Calculated properties

## peroxide O-O bond arising from self-trapping of holes (net charge +2) in the amorphous In₂O₃ network, on atoms within a few Å of an O site at the VBM, initial O–In bond lengths 2.09, 2.15 and 2.25 Å
DD-PBE0 results
remark: a learned potential made the glass; not checked against measurements, and a related check on crystals missed; a single hole may be bound too weakly; one site in one model; includes a lasting rearrangement of the glass
effective correlation energy U: -0.66 eV

## reactant complex of the gas-phase reaction Ru(cyclo[CHCHCHCHN])(EtCp) + Si(NH2)4 → Ru(EtCp)(NH2) + Si(NH2)3(cyclo[NCHCHCHCH]), singlet; second reactant: a molecular model of an amino group; surface modeled: silicon nitride
r²SCAN-D4//ωB97X-D3(BJ) results
remark: not checked against measurements
H(298 K) − ΣH(free reactants, 298 K): -26.1 kJ/mol

## amorphous indium gallium oxide with an atomic In:Ga ratio of 3:1, Ga atom (bonded to 4 O; 2.78 Å from the defect) at interstitial H (charge -1; as H on metal; nearest metals In at 1.8 Å, In at 2.0 Å, Ga at 2.8 Å, In at 3.0 Å and Ga at 3.1 Å)
r2SCAN results
remark: such values missed their lab check; a learned potential made the glass; usually not the lowest form at this charge; the sign means little, as η is near 1
nuclear quadrupole coupling constant C_Q of ⁷¹Ga: 19.1 MHz
quadrupole asymmetry parameter η: 0.90

## subsurface interstitial P under the Rh(110) surface, 1.6 P atoms/nm², most stable site 2.15 to 4.3 Å deep
rev-vdW-DF2 results
remark: metastable, as a structure with a displaced host atom lies lower
frequency ν of the softest of the three localized P modes with the host held fixed: 450 1/cm
second lowest of the three P normal-mode frequencies in a rigid host: 475 1/cm
highest of three vibrational eigenfrequencies with only the P atom free to move: 477 1/cm

## F on O's site in amorphous InGaZnO4, at an O site originally bonded to Zn at 1.96 Å, In at 2.03 Å, In at 2.08 Å
HSE06 results
remark: a learned potential made the glass; not checked against measurements; one site in one model
V_O filling energy per ½F₂ (charge 0 vacant, +1 occupied, εF at the CBM, negative if energy is released): -3.72 eV
V_O filling energy per ½F₂ (charge +2 vacant, +1 occupied, εF at the CBM, negative if energy is released): -3.89 eV

## Ti(0001) with one Ti atom 2.2 Å below the surface replaced by Sb
RPBE on rescaled rev-vdW-DF2 geometries results
remark: the same calculation in rev-vdW-DF2 missed its lab check on pure metals; magnetic, but relaxed without spin
E_form(Sb_Ti) with respect to SbH₃(g) − 3/2 H₂(g) and solid Ti: -1.81 eV

## α-cristobalite SiO2(101) with 4.9 single silanols per nm², band of the bend of OH bonded to Si (mixed with the Si-O stretch of OH bonded to Si; 2 modes per cell) at the reacting site before the step O-HfCl3* + NH3 → O-HfCl2(NH2)* + HCl (earlier: HfCl4 binds at O-H and loses Cl as HCl), 1.6 nm² cell
PBEsol results
remark: not checked against measurements; rough, from few k-points
absolute IR intensity A per cell (E ∥ surface, both directions summed): 220 km/mol

## a 6-atom Ag cluster on bare TiC(100), lowest flat-lying form
r²SCAN+rVV10 results
minimum intra-cluster Ag-Ag bond length: 2.65 angstrom
shortest bond length to surface C: 2.20 angstrom
Σq_Bader over the cluster atoms: 0.12 e
net spin magnetisation of the cluster by Hirshfeld partitioning: 0.0 μB
E_adh (vs. isolated cluster at its as-adsorbed geometry, positive if bound): 6.67 eV

## Ru interstitial in a-Zr₂Al₂O₇, charge state q = +3, lowest-energy site per supercell, averaged over supercells
r2SCAN results
remark: this method missed its lab check; a learned potential made the glass
NN distance around Ru: 1.96 angstrom

## Al2O3 (space group R-3c), cleavage on the (10-10) plane, corundum-type structure, cut between atomic planes 1.15 Å apart, with O outermost on both sides
r2SCAN results
rigid decohesion energy at an opening of 0.15 Å: 0.266 J m⁻²
rigid decohesion energy at an opening of 0.3 Å: 0.896 J m⁻²
rigid decohesion energy at an opening of 0.45 Å: 1.692 J m⁻²
rigid decohesion energy at an opening of 0.52 Å: 2.083 J m⁻²
rigid decohesion energy at an opening of 0.6 Å: 2.531 J m⁻²
rigid decohesion energy at an opening of 0.8 Å: 3.592 J m⁻²

## gaseous CrF5, name: chromium pentafluoride
ωB97M-V//ωB97X-D3(BJ) results
remark: not checked against measurements
IP_vert: 13.25 eV
EA_vert: 5.26 eV
EA_adiab: 5.77 eV

## gas-phase reaction GeH2(OH2) → GeH2 + H2O
CCSD(T)//PBE0-D3(BJ) results
remark: not checked against measurements
enthalpy of bond dissociation at 298 K: 45.8 kJ/mol

## single gas-phase pair of neutral Mn and Pb atoms, unrestricted formalism, lowest electronic state obtained
scalar-relativistic r²SCAN results
remark: spin-contaminated, so the true ground state's may differ
Nα − Nβ at R = 2 Å: 3
Nα − Nβ at R = 2.2 Å: 3
Nα − Nβ at R = 2.4 Å: 3

## amorphous gallium zinc oxide with an atomic Ga:Zn ratio of 1:2, H atom (of a hydroxyl; nearest O at 0.989 and 1.73 Å; its O has Ga at 1.88 Å (which has 4 O), Zn at 1.99 Å (4 O)) at interstitial H (charge +1; as a hydroxyl; nearest metals Ga at 2.4 Å, Zn at 2.4 Å, Zn at 2.4 Å, Zn at 2.7 Å and Zn at 2.9 Å)
LAK on r²SCAN geometries results
remark: such values missed their lab check, which had only other elements; a learned potential made the glass; includes a lasting rearrangement of the glass
C_Q(²H): 0.217 MHz
quadrupole asymmetry parameter η: 0.11

## zinc oxide (ZnO), interstitial N atom (Nᵢ), net magnetization 2 μB (q = +1), 1 μB (q = 0)
r²SCAN + one-dimensional multiphonon theory with HSE06 coupling results
remark: from an extrapolated curve; other routes probably dominate; such values missed their lab check badly, and real capture can be far faster
electron capture cross section by direct multiphonon emission at 300 K for the defect in charge state +1: 5.8e-20 cm²

## tetragonal iron disilicide (FeSi₂) (space group P4/mmm), random distribution of Fe on the Si sublattice, starting from ferromagnetic order, with defects on 9% of silicon positions, or 6.2 out of 100 sites in the crystal
LDA on PBEsol geometries results
average magnitude of the atomic magnetic moments: 0.11 μB
highest absolute value of the atom-resolved magnetic moments mi: 1.90 μB